Compound  Case  Theory  Remark  Δμ_spin of the ferromagnetic slab (coated − uncoated) [μB per molecule]
pristine (111) facet of Ni  ordered monolayer of the sulfonic acid C12H26O3S (R-SO3H → RSO3* + ½ H2, R = dodecyl), packing density 4.81 molecules/nm², 1 per supercell  rev-vdW-DF2  not checked against measurements; uncertain by about 0.2 μB  0.3